Simulation summary

SnBaS2 [Pmn2_1]; r2SCAN+rVV10; VBM-referenced center of mass of the occupied S 3p partial DOS -2.20 eV